Calculated properties

Sr4AlSb4 (space group P42/nmc) | r2SCAN+rVV10 | D(E_F) 0.53 per eV per atom
orthorhombic PTiV₂ (space group No. 63) | DFT-r2SCAN | Ti-3d N(E_F) per eV per Ti atom 0.51 | V-3d N(E_F) per eV per V atom 0.71 | P-3p N(E_F) per eV per P atom 0.031
rhombohedral C₁₂Cr₈La₂₁Sn₇ (space group No. 160) | DFT-r2SCAN | average Bader volume of La 25.0 Å3 | average Bader volume of Cr 13.6 Å3 | average Bader volume of Sn 47.1 Å3 | average Bader volume of C 16.2 Å3
AgSnNb2S4 (space group P-3m1) | DFT-r2SCAN | D(E_F) 0.22 per eV per atom